## HfRuRhIn (space group P-43m)
LAK results
remark: doubtful: it includes the strain energy of another functional's geometry
formation energy: -0.8 eV/atom

## F (space group R-3m), at 2 GPa
rVV10 results
remark: doubtful: two programs disagree under rVV10
mean atomic volume: 12 Å3/atom

## Bi$_{6}$O$_{8}$Te (space group R-3)
PBEsol+D3(BJ) results
remark: doubtful
direction-averaged hole mass m$_{h}$ (harmonic mean): 1.295 m₀

## Zr5Ge3 (space group P63/mcm), at 6 GPa
mBEEF results
electronic density of states near the Fermi level (within about 0.4 eV): 0.468 states/eV per atom

## CdZn7S6Se2 (space group P3m1)
HSEsol results
theoretical energy band gap: 2.4 eV

## MgSc$_{2}$SiSe$_{6}$ (space group R-3)
HSE06 results
theoretical energy band gap: 1.4 eV

## TaPt$_{8}$ (space group I4/mmm)
BEEF-vdW results
electronic density of states near the Fermi level (within about 0.2 eV): 0.921 states/eV per atom

## KIrSe$_{2}$ (space group P-3m1), at the lattice parameters of KIrS$_{2}$
GAM results
incompressibility: 105 GPa

## NiPtAl$_{2}$ (space group P4/mmm)
vdW-DF2 results
electronic density of states near the Fermi level (within about 0.2 eV): 0.430 states/eV per atom
avg. Fermi velocity v$_{F}$: 6.669 10⁵ m/s

## CsMnCl$_{3}$ (space group Pm-3m), biaxially strained by -1.5% in the (001) plane
PBEsol results
ρ$_{calc}$: 3.964 g/cm3
⟨d$_{NN}$⟩: 2.684 Å
shortest center-to-vertex distance in the Cl coordination polyhedron: 2.466 Å
distance from Cl to its farthest first-shell neighbor: 2.533 Å
out-of-plane strain ε$_{⊥}$ for the (001) orientation: 1.181 %
experiment: unstrained CsMnCl3 (CsMnCl3 I (rhombohedral, 9-layer), R-3m): density = 3.48 g/cm³ (immersion)

## Pt8Ni (space group I4/mmm)
PET-OMat-S (machine-learned potential) results
G$_{H}$: 53.53 GPa
VRH Young's modulus: 148.9 GPa
elastic constant C$_{11}$: 313.3 GPa
elastic constant C$_{12}$: 164.1 GPa
elastic constant C$_{13}$: 206.0 GPa
elastic constant C$_{33}$: 267.5 GPa

## Mg$_{3}$Hg$_{4}$Se$_{7}$ (space group R3m), 43% unlike-species pairs, R3m ordering
PBEsol results
formation energy: -0.6 eV/atom

## FeAu$_{5}$ (space group Cmmm)
PET-OMat-S (machine-learned potential) results
remark: not the ground state
mean atomic volume: 17 Å3/atom

## ZrTaMo$_{4}$ (space group Cmmm)
AM05 results
remark: doubtful: it includes the strain energy of another functional's geometry
formation energy: -0.1 eV/atom

## NpCo$_{2}$ (space group Fd-3m)
PBEsol results
formation energy: 0.0 eV/atom

## Ti3As (space group Pm-3n)
MACE-MPA-0 (machine-learned potential) results
formation energy: -0.5 eV/atom

## 87R-SiC
r2SCANh results
theoretical energy band gap: 3.0 eV
experiment: SiC (hexagonal, P63mc): band gap = 3.26 eV

## AgSbS$_{2}$ (space group Pnma), biaxially strained by +1% in the (010) plane
HSE06 results
lattice parameter a: 6.356 Å
cell parameter along the b axis: 3.859 Å
c-axis length: 15.84 Å
ρ$_{calc}$: 5.023 g/cm3
⟨d$_{NN}$⟩: 2.497 Å
shortest center-to-vertex distance in the Ag coordination polyhedron: 2.573 Å
experiment: unstrained AgSbS2 (miargyrite, C2/c): density = 5.25 g/cm³

## Sn2GeSi5 (space group Ima2)
PBEsol results
incompressibility: 72 GPa

## Zr$_{4}$Fe$_{7}$Ge$_{6}$ (space group Im-3m), biaxially strained by +4.5% in the (001) plane
SOGGA11 results
remark: doubtful
electronic density of states near the Fermi level (within about 0.4 eV): 0.921 states/eV per atom
spin polarization around the Fermi energy: -21.32 %
maximum local spin moment: 1.532 Bohr magnetons

## CaPtSe3 (space group P63/mmc)
r2SCAN results
electronic density of states near the Fermi level (within about 0.2 eV): 0.096 states/eV per atom

## LuZnSbO (space group P4/nmm)
PBEsol results
formation energy: -1.6 eV/atom

## Y2Cu4As5 (space group I4/mmm)
PET-OMAD-S (machine-learned potential) results
remark: without LO-TO splitting
highest optical phonon frequency at Γ: 224 cm^-1

## MnFe$_{7}$ (space group Fm-3m)
r2SCAN+rVV10 results
theoretical energy band gap: 0.0 eV

## Ta$_{3}$Nb$_{2}$CN$_{4}$ (space group P3m1)
PET-OMat-S (machine-learned potential) results
formation energy: -1.0 eV/atom

## Sb$_{3}$Al$_{2}$N$_{3}$P$_{2}$ (space group Cm)
PET-OMat-S (machine-learned potential) results
mean atomic volume: 20 Å3/atom

## VMoN2 (space group P-6m2)
HSE06 results
theoretical energy band gap: 0.0 eV

## PbCdSe2 (space group P3m1), at 4 GPa
TM results
m$_{e}$*: 0.73 m₀

## α-N (space group Pa-3), at 0.5 GPa
rev-vdW-DF2 results
remark: doubtful: the pseudopotential, basis or grid may have caused an error
direction-averaged hole mass m$_{h}$ (harmonic mean): 7.033 m₀

## HfCo4Ga3 (space group I4/mmm)
PET-OMat-S (machine-learned potential) results
lowest zone-center optical phonon frequency (negative if imaginary): 128.2 cm^-1

## Nb2VCr2N5 (space group R3m)
PBEsol results
ρ$_{calc}$: 7.320 g/cm3
⟨d$_{NN}$⟩: 2.050 Å
lattice parameter a: 3.019 Å
c-axis length: 35.43 Å
mean distance between the niobium site and the 6 closest atoms: 2.168 Å

## C$_{8}$H$_{10}$N$_{14}$O$_{4}$ (space group P-1), biaxially strained by +1% in the (001) plane
vdW-DF results
theoretical minimum direct band gap: 2.184 eV